Compound	Symmetry	Functional	Remark	Result
cubic RhAsTe	P213	DFT-r2SCAN	-	root-mean-square displacement of Rh along one axis at 0 K 0.032 Å; root-mean-square displacement of As along one axis at 0 K 0.036 Å; root-mean-square displacement of Te along one axis at 0 K 0.031 Å
rhombohedral CsZn2(BO3)Cl2	R32	DFT-r2SCAN	without LO-TO splitting	highest Γ-point phonon frequency 1256 cm^-1